Computed values

Co3Zn [Imm2] was studied in PBEsol, where its N(E) within ~0.2 eV of E_F equals 1.114 states/eV per atom, its ⟨v_F⟩ equals 2.228 10⁵ m/s, its near-E_F spin polarization equals -60.43 % and its maximum atom-resolved spin moment equals 1.475 μB.